According to DFT-r2SCAN, a Br interstitial in Si2 Ti1 in No. 70 (energetically most favorable site, Br dislodges Si and takes its place, 5 Ti and 10 Si around Br, host Si moved off regular sites) (remark: rough, from a coarse k-mesh) has a relaxation volume of 24.1 Å3.
According to DFT-HSE06, interstitial Sn in hexagonal La2O3 in P-3m1 (in the lowest form on its migration path) (remark: a rival form or path lies close; not checked against measurements) has a relaxation volume (charge state +4, electron reservoir at the VBM) of 35.8 Å3 and a V_rel (q = +4, EF = CBM) of 39.1 Å3.
At the DD-r2SCAN level, Mn on Si's site in zinc-blende SiGe in F-43m (an ordered alloy, in its lowest form at each charge) (remark: not checked against measurements) shows a relaxation volume (charge state -2, electron reservoir at the VBM) of 7.8 Å3, a V_rel (q = -2, EF = CBM) of 13.1 Å3, a slope of defect formation energy vs. (001) biaxial tensile strain, charge state -2, Fermi level at VBM of -55 meV/% and a dE^f/dε under [110] uniaxial tension, charge state -2, EF = EV of -26 meV/%.
According to DFT-PBEsol, a Sn dopant on a Si site in orthorhombic NiSi in No. 62 (remark: not checked against measurements) has a relaxation volume of 9.4 Å3, a formation energy sensitivity to equibiaxial tensile strain in the (001) plane, ∂E_form/∂ε of -124 meV/% and a formation energy change per unit tensile strain under [100] uniaxial stress of -42 meV/%.
At the DFT-PBEsol level, W on Mo's site next to a vacancy of Mo in Mo in Im-3m (in the lowest form on its migration path) (remark: a rival form or path lies close; this method missed its lab check) shows a relaxation volume of -5.4 Å3.
At the RPBE level, a Fe dopant on an Al site in CsCl-type RuAl (remark: not checked against measurements) shows a relaxation volume of -1.3 Å3, a local magnetic moment on the solute atom of 2.5 μB, a defect-induced magnetic moment change ΔM of 2.9 μB, a formation energy sensitivity to equibiaxial tensile strain in the (001) plane, ∂E_form/∂ε of 17 meV/% and a formation energy change per unit tensile strain under [100] uniaxial stress of 6 meV/%.
According to HSEsol, a F interstitial in cubic In2O3 (lowest formation energy configuration for each q) (remark: not checked against measurements) has a relaxation volume (charge state -1, electron reservoir at the VBM) of 6.3 Å3, a V_rel (q = -1, EF = CBM) of 0.7 Å3, a slope of defect formation energy vs. (001) biaxial tensile strain, charge state -1, Fermi level at VBM of -71 meV/%, a rate of change of the formation energy with uniaxial-stress tensile strain along [110], q = -1, Fermi energy at the valence band edge, lowest value over orientations of -41 meV/% and an upper limit over orientations of the formation energy vs. tensile strain slope, uniaxial stress along [110], charge -1, Fermi energy at the valence band edge of -7 meV/%.
At the RPBE level, the Mg–vacancy pair in α-Ta (at the global minimum of its migration energy profile) (remark: a rival form or path lies close; the same calculation in PBEsol missed its lab check) shows a relaxation volume of -6.1 Å3.
At the DFT-r2SCAN level, an O interstitial next to a C self-interstitial in 4H-SiC in No. 186 (lowest formation energy configuration for each q) (remark: not checked against measurements) shows a relaxation volume (charge state +2, electron reservoir at the VBM) of 18.4 Å3, a V_rel (q = +2, EF = CBM) of 19.1 Å3, a slope of defect formation energy vs. (001) biaxial tensile strain, charge state +2, Fermi level at VBM of -327 meV/%, a rate of change of the formation energy with uniaxial-stress tensile strain along [100], q = +2, Fermi energy at the valence band edge, lowest value over orientations of -172 meV/% and an upper limit over orientations of the formation energy vs. tensile strain slope, uniaxial stress along [100], charge +2, Fermi energy at the valence band edge of -50 meV/%.
At the DFT-HSE06 level, a H interstitial next to an O dopant on a N site in zinc-blende BN (lowest formation energy configuration for each q) (remark: the pair may not be bound; not checked against measurements) shows a relaxation volume (charge state +2, electron reservoir at the VBM) of 5.0 Å3, a V_rel (q = +2, EF = CBM) of 6.1 Å3, a min. slope of formation energy vs. (001) biaxial tensile strain across orientational variants of the defect, q = +2, EF = VBM of -211 meV/%, an upper bound over defect orientations of the formation energy change per unit tensile biaxial strain in the (001) plane, charge +2, Fermi level at VBM of -167 meV/%, a rate of change of the formation energy with uniaxial-stress tensile strain along [110], q = +2, Fermi energy at the valence band edge, lowest value over orientations of -177 meV/% and an upper limit over orientations of the formation energy vs. tensile strain slope, uniaxial stress along [110], charge +2, Fermi energy at the valence band edge of -37 meV/%.
According to DFT-r2SCAN, a Pd interstitial in Hf1 O4 Zr1 in No. 7 (ordered alloy, lowest-energy configuration along the migration path) (remark: a rival form or path lies close; not checked against measurements) has a defect relaxation volume for q = 0 of 15.2 Å3.
At the DFT-r2SCAN level, a H interstitial in wurtzite AlN (at the global minimum of its migration energy profile) (remark: not checked against measurements) shows a relaxation volume (charge state -1, electron reservoir at the VBM) of 3.9 Å3 and a V_rel (q = -1, EF = CBM) of -2.8 Å3.
According to DFT-HSE06, Ga on Ge's site in rutile GeO2 in P42/mnm (in its lowest form at each charge) (remark: not checked against measurements) has a defect relaxation volume for q = 0 of 4.1 Å3.
At the DFT-r2SCAN level, Si on Y's site next to interstitial H in cubic Y2O3 in Ia-3 (in its lowest form at each charge) (remark: not checked against measurements) shows a relaxation volume (charge state +2, electron reservoir at the VBM) of -9.2 Å3, a V_rel (q = +2, EF = CBM) of -0.5 Å3, a min. slope of formation energy vs. (001) biaxial tensile strain across orientational variants of the defect, q = +2, EF = VBM of 42 meV/%, an upper bound over defect orientations of the formation energy change per unit tensile biaxial strain in the (001) plane, charge +2, Fermi level at VBM of 119 meV/%, a rate of change of the formation energy with uniaxial-stress tensile strain along [110], q = +2, Fermi energy at the valence band edge, lowest value over orientations of 1 meV/% and an upper limit over orientations of the formation energy vs. tensile strain slope, uniaxial stress along [110], charge +2, Fermi energy at the valence band edge of 66 meV/%.
At the HSEsol level, Y on Sn's site in rutile SnO2 in P42/mnm (in its lowest form at each charge) (remark: not checked against measurements) shows a relaxation volume (charge state -1, electron reservoir at the VBM) of 9.9 Å3, a V_rel (q = -1, EF = CBM) of 1.3 Å3, a slope of defect formation energy vs. (001) biaxial tensile strain, charge state -1, Fermi level at VBM of -145 meV/% and a dE^f/dε under [100] uniaxial tension, charge state -1, EF = EV of -29 meV/%.
At the DD-r2SCAN level, a Hf vacancy defect next to a F dopant on an O site in ferroelectric orthorhombic HfO2 (lowest formation energy configuration for each q) (remark: not checked against measurements) shows a relaxation volume (charge state -1, electron reservoir at the VBM) of 4.7 Å3, a V_rel (q = -1, EF = CBM) of 2.9 Å3, a slope of defect formation energy vs. (001) biaxial tensile strain, charge state -1, Fermi level at VBM of 10 meV/% and a dE^f/dε under [100] uniaxial tension, charge state -1, EF = EV of 70 meV/%.